First-principles data

DFT (r2SCAN) predicts that an O atom (bonded to 1 In, 1 Ga and 1 Zn; 3.33 Å from the defect) at interstitial H (charge -1; as a hydroxyl; nearest metals Ga at 2.3 Å, Ga at 2.5 Å, Zn at 2.8 Å, In at 2.9 Å and In at 3.0 Å) in amorphous InGaZnO4 (remark: not checked against measurements; a learned potential made the glass; it may ionize in a larger cell; metals trap two of the electrons, and in HSE06 such forms are almost never as stable as charge +1; includes a lasting rearrangement of the glass; without the cell's charged background, about 0.2 eV higher per unit of positive charge; with the core hole its sign may differ) has a ΔEB(O 1s, initial state) with respect to the pristine-film O average of -0.14 eV and an initial-state O 1s core-level shift (CLS) from the same atom's binding energy in the pristine structure of -0.53 eV.